Simulation summary

Hg$_2$SeTe (R3m), at p = 1.5 GPa / DFT-PBEsol / lowest ω$_{opt}$(Γ) (< 0 if imaginary): 16.10 1/cm